DFT results

formula & system & theory & remark & result \\
\hline
bare, unpassivated (100) TiN & Cl atom (in Cl3Si; bonded to Si) of reacted SiCl4 (split into Cl3Si (on Ti) and Cl (on Ti)), θ = 0.86 nm⁻² & r²SCAN+rVV10 & other products may be lower & Cl–Si bond length 2.06 Å; vertical distance above the highest heavy atom of the adsorbate-free surface 4.4 Å \\
Ir(111), with a quarter layer of O in fcc hollows (2×2) & Cl atom (in ClSi; bonded to Si) of reacted SiH3Cl (split into ClSi (on Ir and O), 2 × H (on Ir) and OH (with O from the slab, with no bond to the surface)), coverage 0.98 per nm² & r²SCAN+rVV10 & other products may be lower & Cl–Si bond length 2.04 Å; vertical distance above the highest heavy atom of the adsorbate-free surface 2.2 Å \\
am-Al$_2$O$_3$ with a surface OH concentration of 7.2 per nm² & Cl atom (in CH3Cl2Si; bonded to Si; one of 2 alike) of reacted SiMeCl3 (split into CH3Cl2Si (on O) and Cl (with no bond to the surface)), θ = 0.90 nm⁻² & r²SCAN+rVV10 & one small patch, and a learned potential made the glass; the surface is metastable, as it has a lower form; other products may be lower & Cl–Si bond length 2.05 Å; vertical distance above the highest heavy atom of the adsorbate-free surface 2.6 Å \\
diamond cubic elemental silicon & Cl–Te defect pair (Cl$_\text{i}$–Te$_\text{Si}$), +1 charge state, slightly distorted from Cs to C1 symmetry & PBEsol at r²SCAN's lattice & may depend on the cell's size and k-points & Cl-Si bond distance at the defect site 2.102 Å \\